Calculated properties

[AM05] HfTiN2 in #164: density of states at the Fermi energy = 0.421 states/eV per atom, ⟨v_F⟩ = 4.064 10⁵ m/s
[DFT-PBE] NiPd in #12: crystal density = 10.34 g/cm3, average nearest-neighbor distance = 2.548 Å, length of lattice vector a = 8.927 Å, lattice parameter b = 2.707 Å, lattice constant c = 4.514 Å, ∠(a, c) of the conventional cell = 103.4 degrees